Simulation summary

We ran RPBE on fcc Al symmetric tilt Σ5 (210)/[001] GB with Bi solute (one solute per 0.89 nm² of boundary area) (remark: the same calculation in r2SCAN missed its lab check) and found that its solute segregation energy to the lowest-energy site from a substitutional site in bulk Al (negative if bound) is -1.12 eV.